DFT results

| formula | symmetry | system | method | remark | result |
|---|---|---|---|---|---|
| HfTiPdCu (110) surface | P4mm | film thickness 6.8 Å | DFT-r2SCAN | - | mean distance to the nearest neighbour 2.609 Å; distance between the film's outermost nuclei 4.588 Å; shortest distance between two atoms 2.510 Å |
| LaNi3GaB | P-31m | neutral B-on-Ni antisite, 36-atom cell, from the pure elements | PET-OMat-S (machine-learned potential) | - | formation energy 2.09 eV |
| Sc2CrSbO8 | Cmmm | - | DD-RSH-CAM | - | computed gap between filled and empty levels 0.884 eV; largest spin moment on one atom 1.694 μB |
| hexagonal beta-CuCNS | - | B substituting for Cu, 1 in 8 | DFT-HSE06 | doubtful: it includes the strain energy of another functional's geometry | substitution energy 4.74 eV |
| WAs (110) surface | I41md | film thickness 4.7 Å | DFT-r2SCAN | - | density of states within about 0.2 eV of the Fermi level 0.408 states/eV per atom |
| YFe4Sn6 (001) surface | I-42m | film thickness 4.7 Å | DFT-HSE06 | - | work function 4.41 eV |
| Mo4W2Si3 | C2 | - | AM05 | - | reflectance at 589 nm 55.28 %; refractive index at 589 nm 4.711; extinction coefficient at 589 nm 3.086; refractive index at 193 nm 1.289; extinction coefficient at 193 nm 2.616 |
| CsZnBr3 (001) surface | C2/m | film thickness 11.6 Å | HSE12s | - | electron affinity 1.99 eV |